HSE06 with r²SCAN's spin-orbit shift gives 1L-MoS2/1L-WSSe a calculated Eg(bottom layer) of 1.90 eV and a calculated Eg(top layer) of 2.07 eV.